First-principles data

cubic diamond (carbon), Mo substitutional, charge state -1, S = 1/2, approximately D2d symmetry by hybrid DFT (HSE06) → net spin on all the C atoms 0.28 electrons, net spin on all the Mo atoms 0.72 electrons
4H-silicon carbide, vanadium on the Si site neighboring an interstitial H atom, polytype: 4H, site: Si (k), charge: +1, electron spin: 1/2, defect point group: ~C1 by DD-PBE0 on HSE06 geometries → net spin on all the C atoms 0.03 electrons, net spin on all the H atoms 0.03 electrons, net spin on all the Si atoms 0.05 electrons, net spin on all the V atoms 0.90 electrons
beta-silicon nitride, C on the Si site neighboring Mg on the Si site, defect charge -1, electron spin 1/2, point symmetry ~C1 by hybrid DFT (HSE06) → net spin on all the C atoms 0.00 electrons, net spin on all the Mg atoms 0.00 electrons, net spin on all the N atoms 0.98 electrons, net spin on all the Si atoms 0.02 electrons